Rb3CuO2 (P21/c), holes / r2SCAN + spin-orbit coupling (remark: The undoped crystal's own electrons and holes change the coefficient by 10 μV/K or more up to 10¹⁸ per cm³ at 900 K, and the second set's often at heavier doping and lower temperature too. Those values hang on the gap, and on giving electrons and holes the same relaxation time. r2SCAN usually makes a gap too narrow. HSE06 gives these bands a gap of 3.05 eV; The holes are so heavy that they may hop rather than move in bands, which the calculation assumes) / peak relaxation-time-normalized power factor at 300 K: 1.4 ×10¹⁰ W/(m K² s) / peak relaxation-time-normalized power factor at 600 K: 1.3 ×10¹⁰ W/(m K² s) / peak relaxation-time-normalized power factor at 900 K: 1.2 ×10¹⁰ W/(m K² s)
BaY6Si3B6O24F2 (P3m1), holes / r2SCAN + spin-orbit coupling (remark: The holes are so heavy that they may hop rather than move in bands, which the calculation assumes) / peak relaxation-time-normalized power factor at 600 K: 10 ×10¹⁰ W/(m K² s) / peak relaxation-time-normalized power factor at 900 K: 9.9 ×10¹⁰ W/(m K² s)
AlPSe4 (P-42c, tetragonal), positive charge carriers (holes) / r2SCAN + spin-orbit coupling / maximum PF/τ at 300 K with a Seebeck coefficient of at least 100 μV/K in magnitude: 3.5 ×10¹⁰ W/(m K² s)
Sr5Ga6O14 (P21/c, monoclinic), positive charge carriers (holes) / r2SCAN + spin-orbit coupling (remark: The holes are so heavy that they may hop rather than move in bands, which the calculation assumes) / peak relaxation-time-normalized power factor at 300 K: 3.9 ×10¹⁰ W/(m K² s) / peak relaxation-time-normalized power factor at 600 K: 3.6 ×10¹⁰ W/(m K² s) / peak relaxation-time-normalized power factor at 900 K: 3.8 ×10¹⁰ W/(m K² s)
Ba3ZnNb2O9 (P-3m1, trigonal), positive charge carriers (holes) / HSE06 + spin-orbit coupling / peak relaxation-time-normalized power factor at 300 K: 33 ×10¹⁰ W/(m K² s) / peak relaxation-time-normalized power factor at 600 K: 60 ×10¹⁰ W/(m K² s) / peak relaxation-time-normalized power factor at 900 K: 70 ×10¹⁰ W/(m K² s)
rhombohedral Sb2Se3, positive charge carriers (holes) / r2SCAN + spin-orbit coupling (remark: The undoped crystal's own electrons and holes change the coefficient by 10 μV/K or more up to 10¹⁸ per cm³ at 300 K, up to 10¹⁹ at 600 K and up to 10²⁰ at 900 K, and the second set's often at heavier doping and lower temperature too. Those values hang on the gap, and on giving electrons and holes the same relaxation time. r2SCAN usually makes a gap too narrow. HSE06 gives these bands a gap of 0.19 eV) / peak relaxation-time-normalized power factor at 900 K: 85 ×10¹⁰ W/(m K² s)
CdIn4As4Se (R3m), holes / HSE06 + spin-orbit coupling / maximum PF/τ at 900 K with a Seebeck coefficient of at least 100 μV/K in magnitude: 27 ×10¹⁰ W/(m K² s)
ordered W0.75Mo0.25Te1.5Se0.5 (P3m1, trigonal), positive charge carriers (holes) / r2SCAN + spin-orbit coupling (remark: The undoped crystal's own electrons and holes change the coefficient by 10 μV/K or more up to 10¹⁹ per cm³ at 300 K, up to 10¹⁹ at 600 K and up to 10²⁰ at 900 K, and the second set's often at heavier doping and lower temperature too. Those values, of which some even have their sign reversed, hang on the gap, and on giving electrons and holes the same relaxation time. r2SCAN usually makes a gap too narrow. HSE06 gives these bands a gap of 0.30 eV) / peak relaxation-time-normalized power factor at 300 K: 3.6 ×10¹⁰ W/(m K² s) / peak relaxation-time-normalized power factor at 600 K: 5.7 ×10¹⁰ W/(m K² s) / peak relaxation-time-normalized power factor at 900 K: 14 ×10¹⁰ W/(m K² s)